Computed values

Compound, System, Method, Remark, Result
an isolated pair of neutral Sc and Br atoms, "lowest electronic state found, head-on collision, by centre-of-mass energy", scalar-relativistic PBE0, not checked against measurements, apsis of the collision at 1 eV 1.792 angstrom; apsis of the collision at 3 eV 1.722 angstrom; apsis of the collision at 10 eV 1.566 angstrom; apsis of the collision at 30 eV 1.345 angstrom; apsis of the collision at 100 eV 1.051 angstrom; apsis of the collision at 300 eV 0.793 angstrom
"the aqueous conversion of [Cu(C5H7O2)(H2O)4]⁺ (octahedral, doublet, ligand bound by 2 carbonyl O) to [Cu(C5H7O2)(H2O)3]⁺ (square pyramidal, doublet, ligand bound by 2 carbonyl O)", "balanced by liquid water; ligand, in any protonation state: acetylacetonate", ωB97M-V/SMD//B3LYP-D4 with 12 explicit outer waters and a learned potential's vibrations, not checked against measurements; unsure by about 10 kJ/mol, standard Gibbs free energy change at 25 °C 5.0 kJ/mol
gas-phase dissociative electron attachment e⁻ + WPhF5 → WPhF4⁻ + F, -, PBE0-D3(BJ)//ωB97X-D3(BJ), not checked against measurements, 0 K thermochemical limit for the reaction 1.96 eV
gaseous Ta(OEt)4, name: tetraethoxotantalum, binary-encounter-Bethe (BEB) theory on Hartree-Fock orbitals with an ωB97M-V threshold, not checked against measurements; Hartree-Fock's electronic state may differ from DFT's, total ionization cross section at an incident electron energy of 8 eV 0.290 Å²; total ionization cross section at an incident electron energy of 10 eV 0.594 Å²; total ionization cross section at an incident electron energy of 12 eV 0.952 Å²; total ionization cross section at an incident electron energy of 15 eV 3.10 Å²; total ionization cross section at an incident electron energy of 20 eV 9.26 Å²; total ionization cross section at an incident electron energy of 30 eV 19.3 Å²
the gas-phase reaction Rh(CH2CHCHCH2)Cp → Rh(CH2CHCHCH)Cp + H, -, RPBE//PBE0-D3(BJ), not checked against measurements, molar reaction enthalpy at 298 K 369.3 kJ/mol
I2 stacking fault on (0001) in a random wurtzite Ga0.75Sc0.25N alloy, local composition same as the bulk alloy (unsegregated), HSE06 on r2SCAN geometries, the same calculation in r2SCAN missed its lab check, stacking-fault energy γSF 211 mJ/m²
"(Zn, Mo)-codoped w-AlN with Zn on 37.5% and Mo on 12.5% of cation sites", "σ = 0, single SQS configuration, Al24Zn18Mo6N48", r2SCAN+rVV10, only r2SCAN+rVV10 found the lowest electronic state; an electronic state is unsure, average AIM (Bader) charge of Al 2.50 e; average AIM (Bader) charge of Zn 1.11 e; average AIM (Bader) charge of Mo 2.20 e; average AIM (Bader) charge of N -1.94 e
amorphous oxide of In and Ga in the atomic ratio 2:1, "O atom (bonded to 2 In and 1 Ga; 2.34 Å from the defect) at interstitial H (charge +1; as a hydroxyl; nearest metals Ga at 2.4 Å, In at 2.7 Å, Ga at 2.8 Å, Ga at 3.0 Å and In at 3.2 Å)", LAK on r2SCAN geometries, such values missed their lab check; a learned potential made the glass, ¹⁷O C_Q 4.78 MHz